Task: estimate the HSE06 ΔSCF on r²SCAN+rVV10 geometries result for a surface Hf atom (bonded to 6 O, and to O of the adsorbate; 1.9 Å below the adsorbate-free surface's top heavy atom) beside reacted acetylacetone (enol) (split into C5H7O2 (on Hf) and H (on O)) on hydroxylated monoclinic HfO2(-111), with 2.3 terminal OH, 2.3 bridging OH and 2.3 H2O per nm² (coverage 0.76 per nm²) (remark: its lab check passed, but had no case like this; other products may be lower; less sure for a transition metal in a compound).
Answer: EB(Hf 4f7/2) − EB(substrate Hf 4f7/2) 0.32 eV